r²SCAN with HSE06 band edges gives In on Si's site in 3C-SiC [F-43m] (remark: further charges may be stable) a number of unpaired spins in charge state 0 of 1 and a number of unpaired spins in charge state -1 of 0.00.
r²SCAN with HSE06 band edges gives a hydrogen interstitial defect in SrS3 (strontium sulfide) [P-421m] a number of unpaired spins in charge state +1 of 0.00, a number of unpaired spins in charge state 0 of 1 and a number of unpaired spins in charge state -1 of 0.00.
r²SCAN with HSE06 band edges predicts that the fluorine vacancy in Br2 F1 La2 N1 [Ibam] has a number of unpaired spins in charge state +1 of 0.00, a number of unpaired spins in charge state 0 of 1 and a number of unpaired spins in charge state -1 of 0.00.
r²SCAN with HSE06 band edges predicts that Cr on Lu's site in scheelite-type LuVO4 [I41/a] has a number of unpaired spins in charge state +3 of 0.00, a number of unpaired spins in charge state +2 of 1, a number of unpaired spins in charge state +1 of 2, a number of unpaired spins in charge state 0 of 3, a number of unpaired spins in charge state -1 of 4 and a number of unpaired spins in charge state -3 of 4.
r²SCAN with HSE06 band edges gives Mn on Y's site in Y2(CN2)3 [R-3c] a number of unpaired spins in charge state +1 of 3, a number of unpaired spins in charge state 0 of 4 and a number of unpaired spins in charge state -1 of 5.
r²SCAN with HSE06 band edges predicts that the oxygen vacancy in grossular garnet Ca3Al2Si3O12 has a number of unpaired spins in charge state +2 of 0.00, a number of unpaired spins in charge state +1 of 1, a number of unpaired spins in charge state 0 of 0.00 and a number of unpaired spins in charge state -1 of 1.
r²SCAN with HSE06 band edges predicts that zirconium on the lanthanum site in La5 N1 O2 S4 [C2/m] (4i position, fractional coordinates 0.08, 0, 0.59) has a number of unpaired spins in charge state +1 of 0.00 and a number of unpaired spins in charge state 0 of 1.
r²SCAN with HSE06 band edges gives magnesium on the lithium site in wurtz-kesterite Li2ZnSnSe4 (at (0.25, 0.34, 0.76), Wyckoff 2a) a number of unpaired spins in charge state +1 of 0.00, a number of unpaired spins in charge state 0 of 1 and a number of unpaired spins in charge state -1 of 0.00.